Q: What does r2SCAN meta-GGA give for an O atom (bonded to 1 Ga and 3 Zn; 2.98 Å from the defect) at an O vacancy holding two H (charge 0; as two H on metals; the missing O was bonded to 2 Ga and 1 Zn; nearest metals Zn at 1.7 Å, Ga at 2.3 Å, Ga at 2.3 Å, Zn at 3.4 Å and Ga at 3.4 Å) in a-Ga-Zn-O (cation ratio Ga:Zn = 1:2) (remark: such values missed their lab check; a learned potential made the glass)?
A: The ¹⁷O quadrupole coupling C_Q (eQV_zz/h) is 2.60 MHz and the quadrupole asymmetry parameter η is 0.29.

Task: estimate the r2SCAN+rVV10 result for a metal-ferroelectric-metal stack of (001)-oriented P4mm PbZr$_{0.5}$Ti$_{0.5}$O$_3$ and Al(001) electrodes at zero bias (16 cation planes thick, ending in (Zr,Ti)O2 below and PbO above, ordered alloy, fcc Al strained to fit the film, abrupt single-domain model, polarized toward the top interface, at the interface that the polarization points away from) (remark: not checked against measurements; an electrode reconstructed).
Answer: interlayer spacing between the last cation layer of the film and the first electrode layer 2.33 Å, first-layer buckling of the electrode 0.05 Å, areal Bader charge density of the nearer half of the electrode 6.66 e/nm², mean Bader charge on the outermost oxygen atoms of the film -1.47 e and maximum O–cation rumpling at the film's termination (positive for O outward) 0.50 Å

Q: What does r2SCAN + one-dimensional multiphonon theory with HSE06 coupling give for the complex formed by a B-for-Ga substitution and a Be-for-Ga substitution in hexagonal gallium(III) nitride (M$_{tot}$ = 1 μ_B at q = 0, M$_{tot}$ = 0 μ_B at q = -1) (remark: the pair isn't bound at some charges; from an extrapolated curve; other routes probably dominate; such values missed their lab check badly, and real capture can be far faster)?
A: The direct NMP hole capture cross section, 300 K, charge state -1 is 1.2e-15 cm².

Q: What does LC-ωPBE-D3(BJ)/SMD//B3LYP-D4 give for the aqueous cleavage of the Ti-O bond of Ti(OH)3-OTi(OH)3 (a cluster model of TiO2) by HF2⁻ (3 further explicit waters, etchant at 1 mol/L, a path on which the metal first binds the new group) (remark: this method missed its lab check; the metal has fewer neighbors than in many solids, so may react far more easily than its film; the metal may hold too few waters; ωB97M-V's barriers on metals are below measured ones; forms with a further bridge, which can be much lower, were left out)?
A: The Gibbs energy of activation at 25 °C taken as the largest increase from the reactants or any preceding minimum is 32.1 kJ/mol and the lg(k/s⁻¹) per bond from Eyring theory at 25 °C and c(etchant) = 1 mol/L is 7.2.